Calculated properties

| Compound | Space group | Theory | 300 K mean free path of conduction electrons [nm] |
|---|---|---|---|
| orthorhombic ordered Ba0.5Ca0.5Au | Pmmn | phonons alone in PBEsol, at 300 K | 9.4 |